With r²SCAN, we obtain for Na2Zr3Cl8 [R3m, No. 160] an electron effective mass of 3.48 m_e.
Calculations on MgGeSn2N4 [C2, No. 5] (+1.5% [001]/[010] shear strain) with PBE+D3 (remark: doubtful: the cell isn't fully relaxed) yield an electron effective mass of 0.49 m_e.
Calculations on ZrSnO4 [C2, No. 5] (biaxial ε∥ = +0.5%, (001) plane) with PBEsol yield an electron effective mass of 0.79 m_e.
Measurements on SiC (α, P63mc) find an electron mass of 0.6 m_e (averaged effective mass). With PBEsol, we obtain for 33R-SiC [R3m, No. 160] an electron effective mass of 0.49 m_e.
With SCAN, we obtain for InAlN2 [Pmn2_1, No. 31] an electron effective mass of 0.20 m_e.
Calculations on α-Ge3N4 (biaxial ε∥ = +1.5%, (0001) plane) with PBE yield an electron effective mass of 0.25 m_e.
With PBE, we obtain for LaBiAl2O6 [P4/nbm, No. 125] an electron effective mass of 0.61 m_e.
With PBE, we obtain for a free-standing 2D crystal of Sn4S2SeTe (remark: doubtful) an electron effective mass of 0.19 m_e.
With rev-vdW-DF2, we obtain for W3MoSe8 [Pmm2, No. 25] (uniaxial strain ∥ [100]: +1.6%, transverse dimensions constant) (remark: doubtful) an electron effective mass of 0.76 m_e.
Calculations on MgB2Cl8 [P-3m1, No. 164] with PBEsol+D3(BJ) yield an electron effective mass of 0.74 m_e.
Calculations on SnPbGe2Se4 [Pm, No. 6] ((001)-plane biaxial strain: +2.25%, cell clamped out of plane) with LDA (remark: doubtful) yield an electron effective mass of 0.39 m_e.
With PBE, we obtain for NaNbO3 [R3c, No. 161] (uniaxial strain ∥ [0001]: +1.5%, transverse dimensions constant) an electron effective mass of 1.02 m_e.
With GLLB-SC, we obtain for delafossite CuTaN2 [R-3m, No. 166] (remark: doubtful) an electron effective mass of 0.49 m_e.
With r²SCAN, we obtain for HfZrTi2O8 [P422, No. 89] (-1.5% uniaxial strain parallel to [110]) an electron effective mass of 3.36 m_e.
With r²SCAN, we obtain for MgCdZn4O6 [P2/m, No. 10] (biaxial ε∥ = +0.8%, (001) plane) an electron effective mass of 0.21 m_e.
With r²SCAN, we obtain for periclase (MgO) ((001)-plane biaxial strain: -2.4%, cell clamped out of plane) an electron effective mass of 0.36 m_e.
Calculations on PbCaHf2O6 [I-42m] with r2SCAN+rVV10 (remark: doubtful) yield an electron effective mass of 0.45 m_e.
With PBEsol+D3, we obtain for AlBN2 [P-4m2, No. 115] (biaxial ε∥ = -1%, (100) plane) an electron effective mass of 0.42 m_e.
With r²SCAN, we obtain for Mg2Zn3O5 [Imm2, No. 44] ((010)-plane biaxial strain: +3%, cell clamped out of plane) an electron effective mass of 0.26 m_e.
Calculations on NiSnNb2O8 [C2/m, No. 12] (biaxial ε∥ = -1%, (001) plane) with PBE+U yield an electron effective mass of 1.76 m_e.
Calculations on Sn2CO6 [C2, No. 5] with PBE+rVV10L yield an electron effective mass of 0.32 m_e.
Calculations on BaSrTi2O6 [Fm-3m, No. 225] ((001)-plane biaxial strain: +1.5%, cell clamped out of plane) with PBEsol yield an electron effective mass of 0.58 m_e.
With PBE, we obtain for HfZrSi2O8 [I-4m2] (-4.5% biaxial strain in the (110) plane) an electron effective mass of 1.60 m_e.
With LAK, we obtain for Cs2Pt3S2Se2 [Fmm2, No. 42] (+3% uniaxial strain parallel to [100]) (remark: doubtful) an electron effective mass of 0.90 m_e.
Calculations on InGaSe2 [P-6m2, No. 187] with r2SCAN+D3(BJ) yield an electron effective mass of 0.13 m_e.
Calculations on beta-Li3PO4 with PBE yield an electron effective mass of 0.61 m_e.
Calculations on BaPbZr2O6 [Pmm2] (+3% biaxial strain in the (100) plane, other dimensions held) with r²SCAN (remark: doubtful) yield an electron effective mass of 0.73 m_e.
With PBE, we obtain for GaAlN2 [Cm, No. 8] (biaxial ε∥ = -2%, (010) plane) an electron effective mass of 0.25 m_e.
Calculations on Ga3AlN4 [Pm] with PBE+D3 yield an electron effective mass of 0.20 m_e.
Calculations on SrPbTi2O6 [Pmm2, No. 25] with PBEsol (remark: doubtful) yield an electron effective mass of 0.66 m_e.
Calculations on Sc2LuAlO6 [R3, No. 146] with r²SCAN yield an electron effective mass of 1.92 m_e.
With optB88-vdW, we obtain for Sn3GeSe4 [Pm] (+1% biaxial strain in the (001) plane, other dimensions held) an electron effective mass of 0.25 m_e.